Q: What does DFT (r2SCAN) give for N$_{\mathrm{P}}$ in cubic gallium monophosphide (defect with full tetrahedral symmetry, q = 0)?
A: The N–Ga separation averaged over 4 neighbours of the defect's nitrogen atom (64-site supercell, single-k-point sampling) is 2.069 Å and the net spin magnetic moment is 0 μ_B.